* a P vacancy with added H near the interface of Al2O3 on In-terminated InP(001), 2.0 Å into the InP from interface 1, the upper cation-terminated (001) face of InP against Al2O3: HSE06 hybrid DFT (remark: one site in one model; shallow levels aren't counted; the passivant doesn't stay bonded at the defect; includes a wider rearrangement of the stack; its depth differs with its charge) preferred charge state in the p-type limit (Fermi level at the InP VBM) 2 e, lowest-energy charge state with the Fermi level at the InP CBM 0.00 e